{"compound": "Si2N2O", "system": "recoiling Si atom, sinoite structure, axes c < b < a, bonded to 3 N and 1 O, 200-atom cell at 0 K, kicked along [-0.25 0.69 1], 46° from pointing at a bonded neighbour, on a line that passes 0.5 Å from the O atom 3.3 Å ahead, one trajectory after a recoil of 46.9 eV", "method": "HSE06 on r²SCAN geometries", "remark": "not checked against measurements", "maximum potential energy along the trajectory relative to the perfect crystal [eV]": 35.38}
{"compound": "an intermediate of the gas-phase ligand exchange PtH2(MeCp)(CH3) + AlH3 → PtH3(MeCp) + AlH2(CH3)", "system": "singlet, with both the old and the new bonds", "method": "PW6B95-D3(BJ)//ωB97X-D3(BJ)", "remark": "not checked against measurements", "enthalpy relative to the separated reactants at 298 K [kJ/mol]": -28.9}
{"compound": "gas-phase adduct of WO(OH)F3 with H2O preceding protonolysis to WO(OH)2F2 and HF", "system": "singlet", "method": "ωB97X-D3(BJ)", "H–F distance (bond formed in the reaction) [Å]": 2.57, "hydrogen-fluorine bond order from Mayer analysis for the bond that the reaction forms": 0.00}
{"compound": "reaction AlH3(N(CH3)3)* → AlH3* + N(CH3)3* on Ru(0001) carrying 9.8 preadsorbed O per nm²", "system": "1.02 nm² cell", "method": "harmonic transition-state theory on r²SCAN+rVV10//rev-vdW-DF2", "remark": "the same calculation in rev-vdW-DF2 missed its lab check on clean surfaces' barriers; the barrier may be too high, as the path starts above the reactants' lowest state; any barrier to entering the layer is left out; may be too fast, as any rise to the separated fragments isn't counted", "log10 of the reactive sticking coefficient at 300 °C, neglecting site blocking by the layer": 0.0}